Calculated properties

short-circuited Mo(110)/Pca2_1-HfO2(001)/Mo(110) heterostructure, 8 cation planes thick, bcc Mo strained to fit the film, abrupt single-domain model, polarization counted from cubic fluorite, with 1 O added for each outermost cation at its top interface, polarized toward the top interface; r²SCAN+rVV10 (remark: not checked against measurements); change in electron barrier height at the top interface relative to the stoichiometric interface -0.47 eV
monoclinic ZrO2 (001) surface without adsorbates, etch step CF4(g) → CF3 (on 1 O and 1 Zr) + F (on 2 Zr) (CF4 breaking its C-F bond), in-plane cell area of 1.07 nm²; r²SCAN+rVV10 (remark: the surface is metastable, as it has a lower form); theoretical Eg of the thin slab before reaction, surface states included 3.98 eV; theoretical thin-slab bandgap (transition state, surface states included) 1.86 eV; theoretical energy gap Eg of the thin slab with its surface states after reaction, before product desorption 3.93 eV
cubic MgSe4Zn3 in #215, iron substituting for zinc (Fe_Zn), ordered phase of the alloy; HSE; minimum Fe–Se interatomic distance in charge state +1 2.42 Å; off-center displacement of Fe (charge state +1) 0.01 Å; minimum Fe–Se interatomic distance in charge state 0 2.49 Å; off-center displacement of Fe (charge state 0) 0.00 Å
MgO, gold substituting for magnesium (Au_Mg), charge -1, atom: O with 5 Mg at 1.93 to 2.11 Å and 1 Au at 2.35 Å, 2.3 Å from the defect; r²SCAN ΔSCF (remark: such values missed their lab check); O 1s binding energy shift with respect to the pristine bulk -1.12 eV; initial-state O 1s binding-energy shift with respect to the pristine crystal -0.64 eV; final-state term of the O 1s CLS (referenced to the defect-free bulk) -0.48 eV
tantalum-doped TiO2 in the anatase (I41/amd) structure (Ta on 6.25% of Ti sites, 1.8×10²¹ Ta atoms per cm³), without spin-orbit coupling, periodic arrangement of neutral dopant atoms, undoped bulk r2SCAN cell dimensions; LAK on r²SCAN geometries (remark: the same calculation in HSE06 missed its lab check); εF − εv 3.331 eV; m*_opt (electrons) 1.13 m₀; plasma energy Ep without background dielectric screening 1.49 eV
reconstructed, unterminated β-Si3N4(0001) slab, one impact of a neutral 75 eV Ar atom, incidence angle 0° from the normal, aimed 0.1 Å from the highest Si, line passing an Si (0.6 Å below the top) at 0.10 Å and an N (at the top) at 1.66 Å, 0 K, depths below the host's topmost atom, negative if above; r²SCAN molecular dynamics (remark: one trajectory, not a mean); kinetic energy of the target slab 0.7 fs into the simulation 0.00 eV; kinetic energy of the target slab 4.1 fs into the simulation 0.00 eV; kinetic energy of the target slab 7.5 fs into the simulation 0.00 eV; kinetic energy of the target slab 11 fs into the simulation 0.10 eV; kinetic energy of the target slab 14.7 fs into the simulation 5.22 eV; kinetic energy of the target slab 15.7 fs into the simulation 13.20 eV
polar orthorhombic (Pca21) ZrO2 with Er on 6.25% of the cation sites and compensating vacancies on 1.56% of the O sites, coherent with the (001) plane of the polar phase at 0% biaxial strain, in its own most stable orientation, one SQS supercell (Zr30Er2O63); r²SCAN (remark: not checked against measurements); total energy difference with respect to the Pca2_1 ferroelectric film 0.0 meV per formula unit
a-Si2N2O with coverages of 1.7 nm⁻² for NH2, 3.4 nm⁻² for OH and 3.4 nm⁻² for NH, etch step (*N)(*O)2Si(NH2) + HF(g) + NH3(g) → (*O)2SiF(NH2) + *NH + NH3(g) (HF breaking the Si-N back bond, with NH3 as the proton's relay), reacting Si: initial d(Si-O) = 1.63, 1.64 Å, d(Si-N) = 1.71, 1.72 Å, 1.72 Å bond broken, 1.18 nm² supercell; rev-vdW-DF2//r²SCAN+rVV10 (remark: not checked against measurements; a proton is already shared or passed in the adsorbed state; one patch of a glass that a learned potential made; one site of one small amorphous model; other bonds change too; the surface is metastable, as it has a lower form); total binding energy of the two coadsorbed reactants relative to the free molecules and surface (negative if bound) -1.67 eV